Simulation summary

| formula | case | functional | remark | result |
|---|---|---|---|---|
| amorphous Ga-Zn mixed oxide with a molar Ga-to-Zn ratio of 5:1 | Ga atom (bonded to 5 O at 1.87 to 2.00 Å), quenched structure 4, no defects | r2SCAN meta-GGA | such values missed their lab check; a learned potential made the glass; the sign means little, as η is near 1 | quadrupole interaction constant C_Q of the ⁷¹Ga nucleus 7.5 MHz; quadrupolar asymmetry parameter η_Q 0.98 |
| amorphous In-Ga mixed oxide with a molar In-to-Ga ratio of 1:5 | Ga atom (bonded to 5 O; 3.57 Å from the defect) at interstitial H (charge -1; as H on metal; nearest metals Ga at 1.5 Å, Ga at 2.7 Å, Ga at 2.8 Å, Ga at 2.9 Å and Ga at 3.1 Å) | HSE06 on r2SCAN geometries | such values missed their lab check; a learned potential made the glass; usually not the lowest form at this charge | quadrupole interaction constant C_Q of the ⁷¹Ga nucleus 20.4 MHz |